DFT-LDA predicts that Zr substituting for Ti in Ti2CoNiSi8 (Cmmm) (1 in 4) (remark: doubtful: it includes the strain energy of another functional's geometry) has a substitution energy of 0.0 eV.